Calculations on C_O near the a-SiO<sub>2</sub>/a-InGaZnO<sub>4</sub> interface (distance from interface 2 into the amorphous InGaZnO<sub>4</sub>: 6.7 Å) with TASK (remark: one site in one model; one charge is only metastable; the glass itself may hold the carrier; includes a wider rearrangement of the stack; an unsure charge correction; the same calculation in HSE06 missed its lab check) yield an ε(+5/+4) − E<sub>VBM</sub>, a-InGaZnO<sub>4</sub> of -0.41 eV.